## a-HfO₂ with OH coverage of 6.7 nm⁻², surface Hf atom (bonded to 7 O, and to Cl of the adsorbate; 3.3 Å below the adsorbate-free surface's top heavy atom) beside intact adsorbed SiMeCl3, surface coverage 0.84 nm⁻²
r2SCAN ΔSCF on r2SCAN+rVV10 geometries results
remark: its lab check passed, but had no case like this; one small patch, and a learned potential made the glass; its calibration, in a metal, may not carry over; at best metastable, as a reacted form is lower; a bond of the surface opens; less sure for a transition metal in a compound
Hf 4f7/2 core-level binding energy (CLBE, from the surface's pre-adsorption vacuum level, aligned to one measured peak): 20.96 eV